First-principles data

When Sr2FeO3 (Immm) is calculated with r2SCAN (remark: doubtful; without LO-TO splitting), the highest Γ-point phonon frequency is 536 1/cm. When Cu$_{2}$CdHfSe$_{2}$Te$_{2}$ (#42) is calculated with r2SCAN (remark: without LO-TO splitting), the highest Γ-point phonon frequency is 228 1/cm. We ran PET-MAD-S 1.6 (machine-learned potential) on Ni$_{3}$AgAu$_{2}$In$_{6}$ (#148) (+4.5% biaxial strain in the (0001) plane) (remark: without LO-TO splitting) and found that its highest Γ-point phonon frequency is 230 1/cm. We ran PBEsol on K$_{3}$AlP$_{2}$ (#72) (remark: without LO-TO splitting) and found that its highest Γ-point phonon frequency is 371 1/cm. When Rb$_{2}$MgO$_{2}$ (#72) is calculated with BEEF-vdW (remark: without LO-TO splitting), the highest Γ-point phonon frequency is 506 1/cm. When Ta$_{2}$NbMo$_{3}$ (#166) is calculated with PET-OMAD-S (machine-learned potential) (remark: without LO-TO splitting), the highest Γ-point phonon frequency is 370 1/cm. We ran PET-OMat-S (machine-learned potential) on Ca$_{3}$CoC$_{4}$ (#12) (remark: doubtful: it relaxed to a cell whose proportions differ from the given one's by over 8%; without LO-TO splitting) and found that its highest Γ-point phonon frequency is 1634 1/cm. We ran PET-MAD-S 1.6 (machine-learned potential) on CsRbAg$_{2}$BrCl$_{3}$ (#8) (remark: without LO-TO splitting) and found that its highest Γ-point phonon frequency is 215 1/cm. When BaIn2O4 (Fd-3m) (at 1.5 GPa) is calculated with PBEsol (remark: without LO-TO splitting), the highest Γ-point phonon frequency is 588 1/cm. When In$_{6}$NP$_{4}$As (#156) (at 1 GPa) is calculated with PBEsol (remark: without LO-TO splitting), the highest Γ-point phonon frequency is 492 1/cm. When Hg2Zn3Se4Te (R3m) is calculated with MACE-MPA-0 (machine-learned potential) (remark: without LO-TO splitting), the highest Γ-point phonon frequency is 208 1/cm. We ran r2SCAN on Hf$_{3}$ScTi$_{4}$As$_{4}$ (#107) (remark: without LO-TO splitting) and found that its highest Γ-point phonon frequency is 372 1/cm.